Computed values

## Se at the fcc Cu Σ5 (310)[001] symmetric tilt GB, one solute per 0.81 nm² of boundary area
DFT-r2SCAN results
remark: not checked against measurements
E_seg^FS (substitutional site in bulk Cu → as-cleaved surface site, negative = bound): -2.82 eV

## a-InGaZnO4 (cooling rate 270 K/ps), O atom (bonded to 1 In, 1 Ga and 2 Zn at 1.84 to 2.52 Å), quenched sample no. 5, free of defects
DFT-r2SCAN results
remark: such values missed their lab check; a learned potential made the glass
¹⁷O quadrupolar coupling constant C_Q: -2.61 MHz
quadrupole asymmetry parameter η: 0.58

## baddeleyite-type HfO2, interstitial Co, overall spin moment 2 μB when the defect charge is +3, 1 μB when it is +2
DFT-r2SCAN results
remark: the host also self-traps holes; such energies were too low in their lab check
vertical optical transition energy for hole ionization at q = +3: 1.35 eV

## amorphous Al2O3 with 7.2 OH per 100 Å² of surface, reaction O-H* + SiMe2(nBu)(NMe2) → O-SiMe2(nBu)* + HNMe2 (SiMe2(nBu)(NMe2) = butyl(dimethylamino)dimethylsilane), at a gas pressure of 10 Pa, in a 2.22 nm² simulation cell
transition-state theory on r2SCAN+rVV10 results
remark: this method missed its lab check on sticking probabilities; a lower path may exist; one patch of a glass that a learned potential made; the slab has a lower form
activation energy for reaction out of the adsorbed state from the Arrhenius equation at 250 °C: 0.99 eV
lg(A/s⁻¹) for the forward reaction of the adsorbed reactant, T = 250 °C: 12.2
log10 k_fwd (k_fwd in s⁻¹, adsorbed reactant) at 250 °C: 2.6
log10(k_−1/s⁻¹) for the reverse step at 250 °C: -2.2
log10 of the reaction probability per surface collision at 250 °C: -6.3

## dehydrated amorphous SiO2 with strained, exposed Si sites and 1.4 free OH/nm², Cl atom (bonded to Mo; Cl-Mo 2.30 Å; one of 2 alike) of intact adsorbed MoOCl4, coverage = 0.69/nm2
r2SCAN ΔSCF on r2SCAN+rVV10 geometries results
remark: its lab check passed, but had no case like this; one small patch, and a learned potential made the glass; the surface is metastable, as it has a lower form; at best metastable, as a reacted form is lower; less sure, as electrons probably drifted into a level that the hole pulls down
Cl 2p3/2 XPS binding energy referred to the vacuum level of the surface before adsorption and calibrated to a single measured peak: 205.46 eV

## Cu2O(100) with a bridging OH density of 5.6 nm⁻², as a model of the native oxide on Cu, tetrakis(dimethylamido)hafnium adsorbed on a full inhibitor layer of 3-hexyne (bound by hexyne + H* → C6H11*; 2.8 per nm²), less one molecule per cell,, at a gas pressure of 10 Pa, in a 1.43 nm² simulation cell
transition-state theory on rev-vdW-DF2//r2SCAN+rVV10 results
remark: not checked against measurements; with estimated vibrations
log10 of the equilibrium fractional coverage by the intact molecule at 250 °C, ignoring reactions: -9.2

## amorphous In-Ga oxide (In:Ga = 2:1), O atom (neighbours In at 2.17 Å (which has 5 O), In at 2.18 Å (6 O), In at 2.22 Å (5 O), In at 2.29 Å (6 O); 3.82 Å from the defect) at an O vacancy holding one H (charge 0; as H on metal; the missing O was bonded to 2 In and 1 Ga; nearest metals In at 1.9 Å, In at 2.0 Å, Ga at 2.7 Å, In at 3.4 Å and In at 3.6 Å)
DFT-r2SCAN results
remark: a learned potential made the glass; it may ionize in a larger cell; this form is never the stable one in HSE06
site-projected s spin magnetisation (PAW sphere): 0.007 electrons
np↑ − np↓ within the atomic PAW sphere: 0.063 electrons

## 4H-SiC in P6_3mc, F–F defect pair (F(i)–F(C)), 4H polytype, charge +1, spin 1/2, on the quasi-cubic site of C, about C1 symmetry, nucleus: F with 2 Si at 1.76 to 1.82 Å, part of the defect, 1.82 Å from the atom with the most spin
PBEsol on HSE06 geometries results
remark: probably depends on the cell's size; in a test radical the isotropic part was over 25% off the all-electron value
Fermi contact hyperfine constant for ¹⁹F: 739 MHz
¹⁹F dipolar hyperfine coupling T (A∥ = A_iso + 2T): 6.31 MHz

## reactant complex of the gas-phase reaction Al(CH3CH(CH3)O)(CH3)2 + Si(OH)2(OSiH3)2 → Al(OSi(OH)(OSiH3)2)(CH3)2 + CH3CH(CH3)OH, singlet; second reactant: a molecular model of a geminal silanol; surface modeled: silica
PW6B95-D3(BJ)//ωB97X-D3(BJ) results
remark: not checked against measurements
relative enthalpy ΔH at 298 K (isolated reactants taken as zero): -106.6 kJ/mol

## hydroxylated monoclinic ZrO2 (-111) surface with a bridging OH density of 4.5 nm⁻², reaction [C5H7O2]* + Ru(EtCp)2 → EtCp* + [C5H7O2]Ru(EtCp)* (Ru(EtCp)2 = bis(ethylcyclopentadienyl)ruthenium) at a full inhibitor layer of acetylacetone (enol) (bound by Hacac + OH* → C5H7O2* + H2O; 3.0 per nm²), at a gas pressure of 10 Pa, in a 1.33 nm² simulation cell
transition-state theory on r2SCAN+rVV10 results
remark: not checked against measurements; from a constrained structure, not a true saddle; the final products' energy is unknown; with estimated vibrations
common logarithm of the net per-site reaction rate in s⁻¹ at 150 °C, competition from other reactions ignored: -65.5
common logarithm of the net per-site reaction rate in s⁻¹ at 250 °C, competition from other reactions ignored: -53.3
common logarithm of the net per-site reaction rate in s⁻¹ at 350 °C, competition from other reactions ignored: -45.0

## W native oxide, modeled as a-WO3 with 4.1 OH/nm², reaction O-H* + Mo(NtBu)2(NMe2)2 → O-Mo(NtBu)2(NMe2)* + HNMe2 (Mo(NtBu)2(NMe2)2 = bis(tert-butylimido)bis(dimethylamido)molybdenum), in-plane cell area 1.46 nm²
optB88-vdW//r2SCAN+rVV10 results
remark: not checked against measurements; a structure isn't fully relaxed; one patch of a glass that a learned potential made; other bonds change too; the product isn't quite the equation's
ΔE_rxn (separated reactants → adsorbed products): -3.25 eV

## amorphous mixed oxide of indium, gallium and zinc in the atomic proportions 1:1:4, Zn atom (bonded to 4 O; 3.40 Å from the defect) at an O vacancy holding one H (charge +1; as H on metal; the missing O was bonded to 1 Ga and 3 Zn; nearest metals Ga at 1.7 Å, Zn at 1.9 Å, Zn at 2.5 Å, Zn at 2.6 Å and Zn at 3.2 Å)
DFT-r2SCAN results
remark: not checked against measurements; a learned potential made the glass; includes a lasting rearrangement of the glass; without the cell's charged background, about 0.2 eV higher per unit of positive charge; with the core hole its sign may differ
ΔEB(Zn 1s, initial state) with respect to the pristine-film Zn average: 0.04 eV
initial-state Zn 1s core-level binding energy shift relative to the same atom in the defect-free structure: 0.22 eV

## anatase TiO2 (001) (bulk I41/amd, free-standing slab, 6 cation layers), 2×2 cell of area 57 Å², 3 O on each side replaced one-for-one with NH
r2SCAN+rVV10 results
remark: not checked against measurements
mean d(M–NH) for surface NH bonded to 2 cations: 2.06 Å
average Bader charge per surface NH group with 2 cation neighbors: -1.03 e
mean d(M–NH2) for surface NH2 bonded to 2 cations: 2.22 Å
average Bader charge per surface NH2 group with 2 cation neighbors: -0.57 e
average surface M–O_2c bond length: 1.89 Å
average Bader charge of 2-fold coordinated surface O: -1.16 e

## gaseous CFBr, name: bromofluoromethylene
PBE0-D3(BJ)//ωB97X-D3(BJ) results
vertical IP: 10.41 eV
adiabatic ionization energy (AIE): 9.64 eV

## gaseous Ga(tBu)2, name: bis(tert-butyl)gallium
binary-encounter-Bethe (BEB) theory on Hartree-Fock orbitals with an ωB97M-V threshold results
remark: not checked against measurements
σ_max (total electron-impact ionization): 24.9 Å²
E(σ_max) for electron-impact ionization: 73 eV

## gas-phase reaction cymene → cyclo[C(CH3)CHCHC(CHCH3)CHCH] + CH3, cymene: p-cymene
a collision-limit estimate on ωB97M-V//PBE0-D3(BJ) with Lindemann falloff results
remark: not checked against measurements
log10 of an upper bound on the rate constant in s⁻¹ at 300 °C, in 100 Pa of N2: -10.2

## the gas-phase dissociative electron attachment e⁻ + Pd(allyl)F → Pd(allyl)⁻ (rearranged) + F
r2SCAN-D4//ωB97X-D3(BJ) results
remark: not checked against measurements
reaction threshold energy from thermochemistry at 0 K: 3.70 eV

## H at an interstitial site in amorphous In-Ga-Zn oxide (In:Ga:Zn = 1:2:1 at. ratio)
HISS results
remark: a learned potential made the glass; not checked against measurements; in r2SCAN it would probably ionise first at some sites
spread (1σ) over sites in the smallest single-hop diffusion barrier of H among the cations, charge state -1: 0.52 eV

## Si(111), with one H on each top Si atom, etch step (*Si)3Si• + Br2(g) → (*Si)3SiBr + Br(g) (the dangling bond taking Br from Br2), 1.15 nm² cell
RPBE//r2SCAN+rVV10 results
remark: r2SCAN+rVV10 missed its lab check on barriers; a lower path may exist; no saddle was found; semilocal DFT tends to lower or remove radicals' barriers
ΔE_overall (maximum of later-state minus earlier-state energy, incl. desorption): 0.23 eV

## IrSn4 in I41/acd, r2SCAN structure
HSE06 + Boltzmann transport with a constant relaxation time results
remark: the same calculation in r2SCAN missed its lab check on Hall coefficients for a constant mean free path
ordinary low-field Hall coefficient RH for B ∥ a at 295 K (negative for electrons): 5.83 ×10⁻¹⁰ m³/C
ordinary part of the weak-field Hall coefficient at 295 K for H//c (RH < 0 if electron-like): 7.15 ×10⁻¹⁰ m³/C
orientationally averaged weak-field ordinary Hall coefficient at 295 K: 6.27 ×10⁻¹⁰ m³/C

## Mo(HCl)(NH)Cl2 adsorbed on Mo/N-terminated β-Mo2N(001)
rev-vdW-DF2 results
remark: some starts fell apart, so it may be short-lived
d(Mo–N) in the adsorbate: 2.02 Å
d(N–H) in the adsorbate: 1.03 Å

## the aqueous cleavage of the Si-N bond of Si(CH3)3-NHSiH3 (a cluster model of SiCN) by HF with H3O⁺, 3 further explicit waters, etchant at 1 mol/L, its parts already together, direct path with no adduct
PBE0-D3(BJ)/SMD//B3LYP-D4 results
remark: this method missed its lab check; the change with temperature is unreliable; ωB97M-V's Si-N barriers are far below those from measured etch rates
decadic logarithm of the Eyring–Polanyi rate per bond in s⁻¹ at 80 °C with the pre-formed etchant complex at 1 mol dm⁻³: 7.4

## CsCl-type NiAl(110) / C (12.1 atoms/nm²) / CsCl-type NiAl(110) stack, layers listed bottom to top, close-packed directions aligned
DFT-r2SCAN results
remark: this method missed its lab check; an idealized interface
work of separation along the weakest cleavage plane: 2.14 J m-2

## a free-standing (111) film of 5 cation layers cut from polar orthorhombic (Pca21) Hf0.5Zr0.5O2, polar axis c, Hf and Zr in alternate planes, 1×2 cell, with 1 × (O²⁻ added on the positive face and O²⁻ taken off on the negative face) per 91 Å² cell
r2SCAN+rVV10 results
remark: not checked against measurements
fraction of the bulk polar displacement present at the slab centre, along the bulk polar direction: 104 %
magnitude of the in-plane relative cation–anion displacement in the middle of the slab: 0.242 Å
out-of-plane cation displacement relative to the anions at the slab centre (towards the positive face): 0.180 Å